With HSE06+D3, we obtain for C6H8P2 [P21/c] a theoretical density of 1.419 g cm⁻³, a mean distance to the closest neighbouring atom of 1.209 angstrom, a cell length a of 4.852 angstrom, a lattice parameter b of 6.218 angstrom, a lattice parameter c of 11.89 angstrom and a lattice parameter β (conventional cell) of 112.0 deg.